formula; symmetry; case; functional; result
MgHg2ZnSe4; I-42m; (001) surface; r²SCAN; IP 5.8 eV
Mg8Ti3NbCO7N4; No. 156; -; r²SCAN; computed band gap 0.0 eV
Cd3O2Se; No. 63; -; r2SCAN+rVV10; enthalpy of formation -0.9 eV atom⁻¹
Zn3Te2S; No. 9; -; r2SCANh; cell volume per atom 25 A^3/atom